Simulation summary

With PBEsol, we obtain for Pd2AuGaSn (P3m1) a lowest optical phonon frequency at Γ (imaginary shown as negative) of 51.16 cm-1.
With SevenNet-l3i5 (machine-learned potential), we obtain for KCuF2 (R-3m) a lowest optical phonon frequency at Γ (imaginary shown as negative) of 115.8 cm-1.
Calculations on HfPbSe$_{3}$ (P$\bar{1}$, No. 2) with r2SCAN yield a lowest optical phonon frequency at Γ (imaginary shown as negative) of 23.27 cm-1.
Calculations on Hf$_{2}$PbCaO$_{6}$ (Imm2, No. 44) with PET-OMAD-S (machine-learned potential) yield a lowest optical phonon frequency at Γ (imaginary shown as negative) of -51.58 cm-1.